Simulation summary

## the reaction Ru(cymene)(chd)* → Ru(cyclo[CH2CHCHCHCHCH])(cymene)* + H* on Ru(10-15) precovered with 5.9 O per nm², 1.69 nm² cell, chd: 1,3-cyclohexadiene, cymene: p-cymene
RPBE//rev-vdW-DF2 results
remark: the barrier may be far too high, as the path may not begin at the reactant's lowest pose; the layer rearranges into a higher form than its reference, and a lower one may exist; the search may have missed a lower arrangement of the layer; it binds differently on the clean surface
energy of the transition state less that on the clean surface, both relative to the gas: 3.15 eV

## elementary step Ir(CH₂CHCH₂)(CO)₃* → Ir(CH₂CHCH₂)(CO)₂* + CO* on Ir(111) at an O precoverage of 7.4 nm⁻², 1.61 nm² cell
rev-vdW-DF2 results
remark: this method missed its lab check on clean surfaces' barriers; the clean surface's value is doubtful
energy of the transition state less that on the clean surface, both relative to the gas: 1.33 eV

## bond-breaking step CH₃CH₂OH* → CH₂CH₂OH* + H* on chlorine-precovered molybdenum (110), 8.9 Cl nm⁻², 1.12 nm² cell
RPBE//rev-vdW-DF2 results
remark: the layer rearranges into a higher form than its reference, and a lower one may exist; it binds differently on the clean surface
energy of the transition state less that on the clean surface, both relative to the gas: 2.04 eV

## the reaction H2O2* → OOH* + H* on Rh(111) precovered with 2.5 Me-amd per nm², 1.57 nm² cell, Me-amd: N,N'-dimethylacetamidinate
optB88-vdW//rev-vdW-DF2 results
remark: the same calculation in rev-vdW-DF2 missed its lab check on clean surfaces' barriers; a reactant or product has no intact minimum; the clean surface's value is doubtful; the clean surface's cell may differ in width
energy of the transition state less that on the clean surface, both relative to the gas: -0.23 eV